Simulation summary

orthorhombic SrMg2 in Imma, orthorhombic was studied in r²SCAN, where its Mg NQCC (absolute value) equals 2.17 MHz and its Mg NQR frequency ν_NQR (highest line) equals 0.591 MHz. Within r²SCAN, hexagonal YPt2In in P63/mmc, hexagonal is found to have an unscreened plasma frequency of 4.81 eV, a √⟨v_F²⟩ of 5.56 ×10⁵ m/s, a ρλ of 13.4 ×10⁻¹⁶ Ω m², a minimum plasma frequency of 4.29 eV, a largest principal plasma frequency of 5.05 eV and a ρλ along the most favorable axis of 12.2 ×10⁻¹⁶ Ω m². Within r²SCAN+rVV10, orthorhombic NH4Al(BH4)4 in Fddd, orthorhombic is found to have a shear modulus of 4.6 GPa, a modulus of elasticity of 12.2 GPa, a Poisson's ratio of 0.33, a ρ_calc of 0.80 g/cc, a bulk modulus under hydrostatic loading of 10.5 GPa and a universal anisotropy index A^U of 2.1. Within r²SCAN+rVV10, orthorhombic La2SeS2 in Cmc21, orthorhombic is found to have an average La Bader charge of 1.86 e, an average Se Bader charge of -1.16 e and an average S Bader charge of -1.28 e. Within r²SCAN, Y5NiAg4 in P4/mmm is found to have a second-order elastic constant C11 of 113 GPa, a second-order elastic constant C12 of 52.3 GPa, a second-order elastic constant C13 of 58.6 GPa, a second-order elastic constant C33 of 109 GPa, a second-order elastic constant C44 of 29.6 GPa and a second-order elastic constant C66 of 31.3 GPa. triclinic C7H8Br2 in P-1, triclinic was studied in r²SCAN+rVV10, where its energy offset between the first and second valence bands equals 0.04 eV. perovskite MgCoH3 was studied in r²SCAN, where its formation energy per atom equals -0.21 eV atom⁻¹. orthorhombic CoAl6 in Cmcm, orthorhombic was studied in r²SCAN, where its average Co Bader charge equals -4.45 e and its average Al Bader charge equals 0.74 e.